First-principles data

La2 Ni1 O6 Pt1 (C2/m, monoclinic), FM configuration; LDA+U; volume per atom: 11.7 Å³/atom